r2SCAN meta-GGA run on HfCo5 (F-43m) finished: shear modulus = 69.0 GPa, Young's modulus (Y) = 184 GPa, ν = 0.33, crystal density = 10.5 g/cm3, incompressibility K = 180 GPa, universal anisotropy index (5G_V/GR + KV/KR − 6) = 0.95
r2SCAN meta-GGA run on scandium oxide Sc6O5 (#12) finished: shear modulus = 84.3 GPa, Young's modulus (Y) = 216 GPa, ν = 0.28, crystal density = 4.37 g/cm3, incompressibility K = 166 GPa, universal anisotropy index (5G_V/GR + KV/KR − 6) = 0.07
r2SCAN meta-GGA run on ScHfSnC (P63mc) finished: shear modulus = 85.9 GPa, Young's modulus (Y) = 209 GPa, ν = 0.22, crystal density = 8.30 g/cm3, incompressibility K = 122 GPa, universal anisotropy index (5G_V/GR + KV/KR − 6) = 0.05
r2SCAN meta-GGA run on SrIrSiO6 (#149) finished: shear modulus = 57.4 GPa, Young's modulus (Y) = 149 GPa, ν = 0.30, crystal density = 5.85 g/cm3, incompressibility K = 115 GPa, universal anisotropy index (5G_V/GR + KV/KR − 6) = 1.1
r2SCAN meta-GGA run on intermetallic Sc4PtCu2Ag (#166) finished: shear modulus = 40.1 GPa, Young's modulus (Y) = 107 GPa, ν = 0.33, crystal density = 7.07 g/cm3, incompressibility K = 106 GPa, universal anisotropy index (5G_V/GR + KV/KR − 6) = 0.22
r2SCAN+rVV10 run on TiSnS4 (C2/m) finished: shear modulus = 22.5 GPa, Young's modulus (Y) = 56.0 GPa, ν = 0.24, crystal density = 3.79 g/cm3, incompressibility K = 26.7 GPa, universal anisotropy index (5G_V/GR + KV/KR − 6) = 4.8
r2SCAN meta-GGA run on intermetallic Ca2CuAu2 (#71) finished: shear modulus = 19.8 GPa, Young's modulus (Y) = 54.0 GPa, ν = 0.36, crystal density = 8.05 g/cm3, incompressibility K = 65.5 GPa, universal anisotropy index (5G_V/GR + KV/KR − 6) = 3.2
r2SCAN+rVV10 run on MoSeS (#187) finished: shear modulus = 37.3 GPa, Young's modulus (Y) = 91.0 GPa, ν = 0.22, crystal density = 5.94 g/cm3, incompressibility K = 39.6 GPa, universal anisotropy index (5G_V/GR + KV/KR − 6) = 4.7
r2SCAN meta-GGA run on intermetallic FeCoRhIr (#47) finished: shear modulus = 99.6 GPa, Young's modulus (Y) = 262 GPa, ν = 0.31, crystal density = 13.1 g/cm3, incompressibility K = 231 GPa, universal anisotropy index (5G_V/GR + KV/KR − 6) = 2.3
r2SCAN meta-GGA run on intermetallic Sc5NiAg4 (#123) finished: shear modulus = 34.3 GPa, Young's modulus (Y) = 91.7 GPa, ν = 0.34, crystal density = 6.24 g/cm3, incompressibility K = 93.4 GPa, universal anisotropy index (5G_V/GR + KV/KR − 6) = 0.41
r2SCAN meta-GGA run on Sc2Mg2Ni (I4/mmm) finished: shear modulus = 32.5 GPa, Young's modulus (Y) = 82.7 GPa, ν = 0.27, crystal density = 3.26 g/cm3, incompressibility K = 57.7 GPa, universal anisotropy index (5G_V/GR + KV/KR − 6) = 1.8
r2SCAN meta-GGA run on palladium chromium titanium oxide PdCrTiO6 (#102) finished: shear modulus = 89.6 GPa, Young's modulus (Y) = 238 GPa, ν = 0.33, crystal density = 5.49 g/cm3, incompressibility K = 226 GPa, universal anisotropy index (5G_V/GR + KV/KR − 6) = 2.3